First-principles data

amorphous In-Ga oxide (In:Ga = 3:1), Ga atom (bonded to 5 O; 3.51 Å from the defect) at interstitial H (charge -1; as a hydroxyl; nearest metals In at 2.6 Å, Ga at 2.6 Å, In at 2.8 Å, In at 2.8 Å and In at 3.1 Å) by LAK on r2SCAN geometries (remark: such values missed their lab check; a learned potential made the glass; it may ionize in a larger cell; metals trap two of the electrons, and in HSE06 such forms are almost never as stable as charge +1; includes a lasting rearrangement of the glass) -> NQCC C_Q for Ga-71 7.8 MHz
amorphous In-Ga-Zn oxide (In:Ga:Zn = 3:1:2), Ga atom (bonded to 4 O; 3.68 Å from the defect) at an O vacancy holding one H (charge -1; as H on metal; the missing O was bonded to 2 In and 1 Ga; nearest metals Ga at 1.8 Å, In at 2.2 Å, In at 2.4 Å, Ga at 3.4 Å and Zn at 3.5 Å) by r2SCAN (remark: such values missed their lab check; a learned potential made the glass; it may ionize in a larger cell; metals trap two of the electrons, and in HSE06 such forms are almost never as stable as charge +1) -> NQCC C_Q for Ga-71 -14.0 MHz, asymmetry parameter η of the electric field gradient tensor 0.66
a-In–Ga–Zn–O with cation ratio In:Ga:Zn = 2:2:1, Ga atom (bonded to 4 O at 1.80 to 1.92 Å), defect-free, melt-quenched sample 3 by LAK on r2SCAN geometries (remark: such values missed their lab check; a learned potential made the glass) -> NQCC C_Q for Ga-71 20.5 MHz
amorphous Ga2O3, Ga atom (bonded to 5 O; 3.84 Å from the defect) at an O vacancy (charge +2; the missing O was bonded to 3 Ga; nearest metals Ga at 1.8 Å, Ga at 2.2 Å, Ga at 2.4 Å, Ga at 2.4 Å and Ga at 3.2 Å) by LAK on r2SCAN geometries (remark: such values missed their lab check; a learned potential made the glass; includes a lasting rearrangement of the glass) -> NQCC C_Q for Ga-71 5.8 MHz
InGaZnO₄ (amorphous, quench rate = 3 K/ps), Ga atom (bonded to 5 O; 3.55 Å from the defect) at interstitial H (charge -1; as H on metal; nearest metals In at 1.8 Å, Zn at 1.9 Å, Zn at 2.1 Å, Zn at 2.3 Å and In at 3.2 Å) by r2SCAN (remark: such values missed their lab check; a learned potential made the glass; usually not the lowest form at this charge; includes a lasting rearrangement of the glass) -> NQCC C_Q for Ga-71 12.6 MHz, asymmetry parameter η of the electric field gradient tensor 0.51
amorphous In-Ga-Zn oxide (In:Ga:Zn = 4:1:1), Ga atom (bonded to 5 O; 3.41 Å from the defect) at an O vacancy (charge 0; the missing O was bonded to 2 In and 2 Ga; nearest metals Ga at 1.5 Å, Ga at 1.7 Å, In at 2.3 Å, In at 2.4 Å and Ga at 3.4 Å) by LAK on r2SCAN geometries (remark: such values missed their lab check; a learned potential made the glass; the structure isn't a minimum in HSE06) -> NQCC C_Q for Ga-71 25.0 MHz
a-In–Ga–Zn–O with cation ratio In:Ga:Zn = 1:4:1, Ga atom (bonded to 4 O at 1.83 to 1.96 Å), defect-free, melt-quenched sample 2 by HSE06 on r2SCAN geometries (remark: such values missed their lab check; a learned potential made the glass) -> NQCC C_Q for Ga-71 23.3 MHz
a-In–Ga–Zn–O with cation ratio In:Ga:Zn = 2:1:1, Ga atom (bonded to 4 O at 1.76 to 1.88 Å), defect-free, melt-quenched sample 7 by r2SCAN with semicore states (remark: such values missed their lab check; a learned potential made the glass) -> NQCC C_Q for Ga-71 -24.6 MHz
a-In–Ga–Zn–O with cation ratio In:Ga:Zn = 3:1:1, Ga atom (with a share of the trapped electrons; neighbours O at 1.86, 1.89 and 1.94 Å; nearest metal In at 2.71 Å; 1.7 Å from the defect) at an O vacancy (charge 0; the missing O was bonded to 3 In and 1 Ga; nearest metals In at 1.7 Å, Ga at 1.7 Å, In at 2.6 Å, In at 2.8 Å and In at 3.5 Å) by LAK on r2SCAN geometries (remark: such values missed their lab check; a learned potential made the glass) -> NQCC C_Q for Ga-71 15.4 MHz, asymmetry parameter η of the electric field gradient tensor 0.45
a-In–Ga–Zn–O with cation ratio In:Ga:Zn = 1:3:2, Ga atom (bonded to 5 O; to 4 O without the defect; 3.33 Å from the defect) at an O vacancy holding two H (charge 0; as two H on metals; the missing O was bonded to 1 Ga and 3 Zn; nearest metals Ga at 1.8 Å, Zn at 2.0 Å, Zn at 2.2 Å, Zn at 2.2 Å and Ga at 3.0 Å) by LAK on r2SCAN geometries (remark: such values missed their lab check; a learned potential made the glass) -> NQCC C_Q for Ga-71 5.9 MHz
amorphous Ga-Zn-O with Ga:Zn = 5:1, Ga atom (bonded to 4 O; 3.20 Å from the defect) at an O vacancy holding two H (charge 0; as two H on metals; the missing O was bonded to 2 Ga and 2 Zn; nearest metals Zn at 1.8 Å, Ga at 2.0 Å, Ga at 2.1 Å, Zn at 2.3 Å and Ga at 3.3 Å) by r2SCAN (remark: such values missed their lab check; a learned potential made the glass) -> NQCC C_Q for Ga-71 14.1 MHz, asymmetry parameter η of the electric field gradient tensor 0.49
amorphous Ga-Zn-O with Ga:Zn = 2:1, Ga atom (bonded to 4 O and 1 H; to 5 O without the defect; 1.83 Å from the defect) at an O vacancy holding two H (charge +2; as one H on metal and a hydroxyl; the missing O was bonded to 3 Ga; nearest metals Ga at 1.6 Å, Ga at 2.0 Å, Ga at 2.3 Å, Zn at 3.1 Å and Ga at 3.2 Å) by r2SCAN (remark: such values missed their lab check; a learned potential made the glass) -> NQCC C_Q for Ga-71 21.9 MHz, asymmetry parameter η of the electric field gradient tensor 0.14
a-In–Ga–Zn–O with cation ratio In:Ga:Zn = 1:2:1, Ga atom (bonded to 5 O; 3.63 Å from the defect) at an O vacancy (charge 0; the missing O was bonded to 1 Ga and 3 Zn; nearest metals Zn at 1.5 Å, Zn at 1.6 Å, Zn at 1.6 Å, Ga at 2.7 Å and In at 3.5 Å) by HSE06 on r2SCAN geometries (remark: such values missed their lab check; a learned potential made the glass; the sign means little, as η is near 1) -> NQCC C_Q for Ga-71 8.8 MHz
a-In–Ga–Zn–O with cation ratio In:Ga:Zn = 2:3:1, Ga atom (bonded to 4 O at 1.84 to 1.92 Å), defect-free, melt-quenched sample 1 by LAK on r2SCAN geometries (remark: such values missed their lab check; a learned potential made the glass) -> NQCC C_Q for Ga-71 -11.9 MHz
amorphous In-Ga-O with In:Ga = 1:1, Ga atom (bonded to 4 O; 3.58 Å from the defect) at an O vacancy (charge 0; the missing O was bonded to 1 In and 2 Ga; nearest metals Ga at 1.5 Å, Ga at 1.6 Å, In at 2.3 Å, In at 3.5 Å and Ga at 3.6 Å) by r2SCAN (remark: such values missed their lab check; a learned potential made the glass; includes a lasting rearrangement of the glass; the sign means little, as η is near 1) -> NQCC C_Q for Ga-71 14.9 MHz, asymmetry parameter η of the electric field gradient tensor 0.95
a-In–Ga–Zn–O with cation ratio In:Ga:Zn = 4:2:3, Ga atom (bonded to 4 O; 2.79 Å from the defect) at interstitial H (charge +1; as a hydroxyl; nearest metals In at 2.6 Å, In at 2.6 Å, In at 2.7 Å, Ga at 2.8 Å and In at 3.0 Å) by LAK on r2SCAN geometries (remark: such values missed their lab check; a learned potential made the glass) -> NQCC C_Q for Ga-71 -4.9 MHz